In2Te (space group #164)
functional: HSE06 hybrid DFT
remark: doubtful
density of states within about 0.4 eV of the Fermi level: 0.230 states/eV per atom

ordered Zr0.5Ti0.5MoC2 (space group #2)
functional: DFT (PBEsol)
density of states within about 0.4 eV of the Fermi level: 0.337 states/eV per atom

La3Y5S8 (space group R-3m), Te substituting for S (next to 2 La and 4 Y), 1 in 16
functional: HISS
density of states within about 0.4 eV of the Fermi level: 0.358 states/eV per atom

VNb2TaC4 (space group #166), N-for-C substitution (next to 3 Nb and 3 Ta), 1 in 16
functional: DFT (PBEsol)
density of states within about 0.4 eV of the Fermi level: 0.398 states/eV per atom

Sr2Ag4Zn3In (space group #115), neutral Zn vacancy (4-fold site), 30-atom cell
functional: DFT (PBEsol)
remark: doubtful: it relaxed to a cell whose proportions differ from the given one's by over 8%
density of states within about 0.4 eV of the Fermi level: 0.467 states/eV per atom

Nb4Ru4CN3 (space group #107)
functional: GAM
density of states within about 0.4 eV of the Fermi level: 0.713 states/eV per atom
energy of mixing from NbRuN and NbRuC in the P4/nmm structure: 6.429 meV/atom

Hf3Te2 (space group #139), vanadium-for-Hf substitution (10-fold site), 1 in 15
functional: r2SCAN meta-GGA
density of states within about 0.4 eV of the Fermi level: 0.502 states/eV per atom

Ba2Pt6BSb (space group #166), neutral Pt vacancy, 30-atom cell
functional: HSE06 hybrid DFT
density of states within about 0.4 eV of the Fermi level: 0.352 states/eV per atom

CoNiSi (space group Pnma)
functional: DFT-LDA
density of states within about 0.4 eV of the Fermi level: 0.786 states/eV per atom

Ti3TaC2 (space group #194), neutral Ta-on-Ti antisite (6-fold site), 48-atom cell
functional: r2SCAN+SOC
density of states within about 0.4 eV of the Fermi level: 0.585 states/eV per atom

GeSiC3 (space group #8), B-for-C substitution (site 6 of 6), 1 in 18
functional: GFN1-xTB (tight binding)
density of states within about 0.4 eV of the Fermi level: 0.095 states/eV per atom

ScCoZn (space group #157), neutral Co-on-Zn antisite, 27-atom cell
functional: HISS
density of states within about 0.4 eV of the Fermi level: 0.388 states/eV per atom
spin polarisation near the Fermi level: 6.41 %
net spin moment of the cell: 11.67 μB
largest spin moment on one atom: 1.862 μB